Simulation summary

| Formula | Case | Method | Remark | Result |
|---|---|---|---|---|
| H/Ge(111) at a coverage of one H on every top-layer Ge atom | etch step (*Ge)GeH(OH)2 → *GeH + Ge(OH)2(g) (Ge(OH)2 leaving), 1.25 nm² cell | HSE06-D3(BJ)//r2SCAN+rVV10 | r2SCAN+rVV10 missed its lab check on barriers | reaction barrier height 1.97 eV; backward barrier from the surface-bound products 1.29 eV |
| Si(111), with one H on each top Si atom | etch step (*Si)2SiBr2 + HBr(g) → (*Si)SiBr3 + *SiH (HBr breaking the Si-Si back bond; once the site has reacted with 1 HBr), 1.15 nm² cell | HSE06-D3(BJ)//r2SCAN+rVV10 | r2SCAN+rVV10 missed its lab check on barriers; other bonds change too | energy barrier from the adsorbed reactants to the transition state 2.01 eV; E(TS) − E(separated reactants) 1.71 eV; reverse barrier height 0.40 eV; overall Ea (max. rise from any state to a later state) 2.01 eV |
| amorphous SiO2 with 4.1 OH per nm² | reaction O-H* + Zr(NMe2)4 → O-Zr(NMe2)3* + HNMe2 (first ligand exchange), 1.45 nm² cell | rev-vdW-DF2//r2SCAN+rVV10 | r2SCAN+rVV10 missed its lab check on barriers; a higher saddle may lie on the way; a lower path may exist; one patch of a glass that a learned potential made; other bonds change too; the saddle covers only a later part of the step | Ea from the initial state of the path 0.29 eV; ΔE‡ relative to separated reactants -2.11 eV; effective barrier with desorption included (largest climb from any state to a later one along the reaction path) 0.89 eV |